{"formula": "intermediate in the gas-phase ligand-exchange reaction IrCl3 + Al(CH3)3 → Ir(CH3)Cl2 + Al(CH3)2Cl", "case": "triplet, with both the old and the new bonds, off the path", "xc": "ωB97X-D3(BJ)", "Al-Cl internuclear distance for the bond formed in going from reactants to products [Å]": 2.26, "Mayer bond order of the Al–Cl bond formed in the reaction": 0.71}
{"formula": "Br atom loss from gaseous VO2Br to form VO2", "xc": "r²SCAN-D4//ωB97X-D3(BJ)", "remark": "not checked against measurements", "BDE at 0 K [eV]": 3.87}
{"formula": "pseudomorphic Mo on Re(0001)", "xc": "r²SCAN+rVV10", "minor principal misfit strain against its own bcc (110) (+ tensile, − compressive) [%]": -12.5, "algebraically larger principal epitaxial strain, with the film's own bcc (110) as the unstrained reference (tensile positive) [%]": 7.2, "epitaxial strain relative to fcc (111) at the same volume per atom (positive = tensile) [%]": -1.7}
{"formula": "gaseous AlH(OEt)", "case": "name: ethoxohydridoaluminium", "xc": "ωB97M-V without VV10//ωB97X-D3(BJ)", "permanent electric dipole moment [D]": 1.30}
{"formula": "gas-phase dissociative ionization e⁻ + GeEt → Ge + C2H5⁺ + 2 e⁻", "xc": "CCSD(T)//ωB97X-D3(BJ)", "remark": "not checked against measurements; an atom's spin-orbit lowering may be too small", "thermochemical reaction threshold ΔE(0 K) [eV]": 10.50}
{"formula": "lithium- and boron-codoped wurtzite ZnO, with 25% and 25% of cation sites occupied, respectively", "case": "zero stress, one Zn24Li12B12O48 special quasirandom structure (SQS)", "xc": "HSE06", "remark": "not checked against measurements", "cell length a [Å]": 3.094, "lattice parameter c [Å]": 4.977}
{"formula": "gaseous V(CF3)Cl3⁺", "case": "singlet, cation of: trichloro(trifluoromethyl)vanadium", "xc": "ωB97X-D3(BJ)", "zero-point vibrational energy [eV]": 0.518, "ω_min (harmonic) [cm^-1]": 67, "highest ν_harm [cm^-1]": 1271}
{"formula": "amorphous InGaZnO4", "case": "O atom (bonded to 1 In, 1 Ga and 1 Zn; 3.21 Å from the defect) at an O vacancy holding two H (charge 0; as two H on metals; the missing O was bonded to 2 In and 1 Zn; nearest metals In at 2.0 Å, In at 2.4 Å, Zn at 3.2 Å, Ga at 3.3 Å and Ga at 3.6 Å)", "xc": "HSE06 on r²SCAN geometries", "remark": "such values missed their lab check; a learned potential made the glass", "¹⁷O NMR quadrupolar coupling parameter C_Q [MHz]": 5.58}